Within r2SCAN+rVV10, a surface In atom (bonded to 5 O, and to F of the adsorbate; 0.9 Å below the adsorbate-free surface's top heavy atom; one of 2 alike) beside reacted SiF4 (split into F3Si (on O) and F (on In)) on bixbyite In2O3 exposing an adsorbate-free (111) plane (θ = 0.56 nm⁻²) (remark: other products may be lower) is found to have a length of the shortest indium–oxygen bond of 2.11 Å, a maximum bond distance r_max(In–O) of 2.35 Å and an In–F(ads) bond length of 2.21 Å.